Computed values

SrGa2Te4 [Cccm] by r2SCAN+rVV10 => ΔEf -0.88 eV per atom